Simulation summary

[r2SCAN+rVV10] t-phase HfO2 (space group P42/nmc) with 6.25 cation% Si, clamped to the polar phase's (111) plane at -3% biaxial strain, in its own lowest orientation, one quasi-random Hf30Si2O64 cell (remark: the tetragonal cell is distorted, and is tetragonal only on average): CN_eff(Si) = 4.0, average bond length of Si = 1.667 angstrom, CN_eff(Hf) = 6.5, average bond length of Hf = 2.117 angstrom, CN_eff(O) = 3.0, average bond length of O = 2.061 angstrom
[transition-state theory on optB88-vdW//r2SCAN+rVV10] bare Mo(110), reaction ZnEt2 → C4H9Zn* + H* (by C-H scission; ZnEt2 = diethylzinc) at a full inhibitor layer of aniline (bound by aniline → C6H6N* + ½ H2; 2.6 per nm²), 1.54 nm² cell, gas at 10 Pa (remark: not checked against measurements; assumes that the H is carried off; its electronic state is in doubt; the inhibitors move aside, over an unknown barrier; with estimated vibrations): log10 of the net rate per site in s⁻¹ at 150 °C, for this reaction in the absence of competing ones = -18.7, log10 of the net rate per site in s⁻¹ at 250 °C, for this reaction in the absence of competing ones = -15.1, log10 of the net rate per site in s⁻¹ at 350 °C, for this reaction in the absence of competing ones = -12.6
[r2SCAN+rVV10] 4-atom Mo cluster on TiN(111), with a full layer of O in the places of the next N, and H on one O in three, unreacted with the surface (remark: this method missed its lab check; rests on an intact structure that is metastable against reacting with the surface; an idealized termination): energy of the heaped or upright form less the flat-lying form = -0.47 eV
[ωB97M-V//ωB97X-D3(BJ)] gaseous TiF2Cl⁻, anion of: chlorodifluorotitanium (remark: a ground state's spin is unsure): GS spin multiplicity = 3
[DFT-LDA] Sr-doped polar orthorhombic ZrO2 (Pca2₁) with Sr on 6.25% of cation sites, compensating vacancies on 3.12% of O sites, and the dopants filling adjacent cation planes normal to b in turn, stress-free, Zr30Sr2O62 cell (remark: not checked against measurements): bulk modulus K (VRH) = 206 GPa, Hill average of the shear modulus, μ_H = 95 GPa
[HSE06-D3(BJ)//r2SCAN+rVV10] hydroxylated α-cristobalite SiO2(101) with 4.9 single silanols per nm², reaction O-SiMe2(NMe2)* + H2O2 → O-SiMe(NMe2)(OMe)* + H2O (oxidant's insertion; following O-H* + SiMe2(NMe2)2 → O-SiMe2(NMe2)* + HNMe2; the grafted Si is bonded to one O of the surface), 1.63 nm² cell (remark: not checked against measurements): precursor-state adsorption energy before reaction (negative = bound) = -0.66 eV, overall reaction energy, from separated reactants to separated products = -3.57 eV, overall reaction energy at the best site found, separated reactants to separated products = -3.75 eV, product-complex energy relative to the separated reactants (products adsorbed, not yet desorbed) = -4.32 eV, energy of desorption of the gaseous product = 0.75 eV
[HSE06 hybrid DFT] wurtzite GaN (space group P63mc), migration of the chromium interstitial, path: the lowest for long-range travel within one plane, charge +3 (remark: the supercell may bias an open shell's anisotropy; not checked against measurements): strain derivative of the migration barrier for biaxial strain in the (001) plane (tensile positive) = -51 meV/%, min. dE_m/dε over orientations (uniaxial stress ∥ [100], tensile ε > 0) = -39 meV/%, max. dE_m/dε over orientations (uniaxial stress ∥ [100], tensile ε > 0) = 22 meV/%
[HISS] Mg substituting for Ga, with H added, near the a-Al2O3/a-InGaZnO4 interface, 2.3 Å into the amorphous InGaZnO4 from interface 1 (remark: one site in one model; a metastable level in HSE06; includes a wider rearrangement of the stack; the same calculation in HSE06 missed its lab check): thermodynamic charge-state transition energy (+2/+1) measured from the valence band top of amorphous InGaZnO4 = 2.48 eV, thermodynamic charge-state transition energy (+1/0) measured from the valence band top of amorphous InGaZnO4 = 1.23 eV